Simulation summary

| compound | symmetry | case | theory | remark | calculated band gap [eV] |
|---|---|---|---|---|---|
| AlB2N2P | P3m1, trigonal | -3% biaxial strain in the (0001) plane | HSEsol | doubtful: so small a gap may close between the k-points | 0.0 |